Simulation summary

GeSi2N4 (space group R3m), at 4 GPa
functional: HSE06@PBE
calculated minimum direct band gap: 4.041 eV

SrSn3O4 (space group Cm)
functional: HSE06@PBE
calculated minimum direct band gap: 1.468 eV